First-principles data

LDA predicts that an atomically thin sheet of CdSn5O6 (biaxially strained in plane by +0.8%) (remark: doubtful) has an electron affinity of 3.57 eV.
r2SCAN gives an atomically thin sheet of Sb2Se3 (diantimony triselenide) an electron affinity of 4.29 eV.
r2SCAN gives an atomically thin sheet of SnZnSe2 (remark: doubtful) an electron affinity of 3.94 eV.
r2SCAN predicts that a sheet of Hg6TeS3Se2 (+1.6% biaxial strain in its plane) (remark: doubtful) has an electron affinity of 4.95 eV.